First-principles data

Within LAK + Boltzmann transport with a constant mean free path, Li4RhH5 (space group I4/mmm) (r2SCAN structure) (remark: not checked against measurements) is found to have a transverse orbital magnetoresistance Δρ/ρ (averaged over three axes, with field times mean free path at 100 T nm) of 0.41 %, a transverse orbital magnetoresistance Δρ/ρ (averaged over three axes, with field times mean free path at 1000 T nm) of 18 %, a longitudinal orbital magnetoresistance Δρ/ρ (averaged over three axes, with field times mean free path at 100 T nm) of 0.16 % and a longitudinal orbital magnetoresistance Δρ/ρ (averaged over three axes, with field times mean free path at 1000 T nm) of 4.8 %. Within r²SCAN + Boltzmann transport with a constant mean free path, SrAlGe (space group P-6m2) (r2SCAN structure) (remark: not checked against measurements; the lattice has imaginary phonons at 295 K in one or more functionals) is found to have a transverse orbital magnetoresistance Δρ/ρ (averaged over three axes, with field times mean free path at 100 T nm) of 0.49 %, a transverse orbital magnetoresistance Δρ/ρ (averaged over three axes, with field times mean free path at 1000 T nm) of 23 %, a longitudinal orbital magnetoresistance Δρ/ρ (averaged over three axes, with field times mean free path at 100 T nm) of 0.25 % and a longitudinal orbital magnetoresistance Δρ/ρ (averaged over three axes, with field times mean free path at 1000 T nm) of 12 %. Zr3Cu2Zn (space group Fd-3m) (r2SCAN structure) was studied in r²SCAN + Boltzmann transport with a constant mean free path (remark: not checked against measurements), where its transverse orbital magnetoresistance Δρ/ρ (averaged over three axes, with field times mean free path at 100 T nm) equals 5.8 %, its transverse orbital magnetoresistance Δρ/ρ (averaged over three axes, with field times mean free path at 1000 T nm) equals 100 %, its longitudinal orbital magnetoresistance Δρ/ρ (averaged over three axes, with field times mean free path at 100 T nm) equals 2.6 % and its longitudinal orbital magnetoresistance Δρ/ρ (averaged over three axes, with field times mean free path at 1000 T nm) equals 25 %. Within r²SCAN + SOC + Boltzmann transport with a constant mean free path, TaSiAs (space group P4/nmm) (r2SCAN structure) (remark: not checked against measurements) is found to have a transverse orbital magnetoresistance Δρ/ρ (averaged over three axes, with field times mean free path at 100 T nm) of 3.9 %, a transverse orbital magnetoresistance Δρ/ρ (averaged over three axes, with field times mean free path at 1000 T nm) of 120 %, a longitudinal orbital magnetoresistance Δρ/ρ (averaged over three axes, with field times mean free path at 100 T nm) of 1.4 % and a longitudinal orbital magnetoresistance Δρ/ρ (averaged over three axes, with field times mean free path at 1000 T nm) of 25 %.